PtS2 [Pa-3] by optB88-vdW → bulk modulus B$_0$ 135 GPa
MoFe [Pm$\bar{3}$m, cubic] by r2SCAN → bulk modulus B$_0$ 200 GPa
VLi$_2$Se$_2$ [P$\bar{4}$m2, tetragonal] by SevenNet-l3i5 (machine-learned potential) → bulk modulus B$_0$ 31 GPa
MoO3 [Pm-3m], on the lattice of OsO3 by r2SCAN → bulk modulus B$_0$ 286 GPa